Simulation summary

r2SCAN+SOC predicts that As1 Cu1 Ge1 Te1 in #160 has a heat of formation of -0.1 eV/atom.
PET-OMat-S (machine-learned potential) gives Mo1 Ti2 Zn1 in #123 a heat of formation of -0.2 eV/atom.